DFT results

At the RPBE on r²SCAN geometries level, vacancy-mediated In diffusion in TaN (space group P6̄2m, hexagonal) (substitutional on the Ta site, paired with V_Ta) (remark: not checked against measurements; may not be converged with the cell's size) shows an Eb(solute–vacancy), with Eb > 0 for attraction of -0.25 eV.
At the PBEsol on r²SCAN geometries level, vacancy-mediated Cr diffusion in Ru₂Al₃ (space group I4/mmm, tetragonal) (substitutional on the Ru site, paired with V_Ru) (remark: not checked against measurements) shows an Eb(solute–vacancy), with Eb > 0 for attraction of 0.02 eV.
According to optB86b-vdW on r²SCAN geometries, vacancy-mediated Ir diffusion in NiSi₂ (space group Fm3̄m, cubic) (substitutional on the Ni site, paired with V_Ni) (remark: not checked against measurements) has an Eb(solute–vacancy), with Eb > 0 for attraction of 0.00 eV.
At the RPBE on r²SCAN geometries level, vacancy-mediated Zn diffusion in TiSi₂ (space group Cmcm, orthorhombic) (on the Si site, paired with a V_Si, axes a < c < b) (remark: not checked against measurements) shows an Eb(solute–vacancy), with Eb > 0 for attraction of -0.12 eV.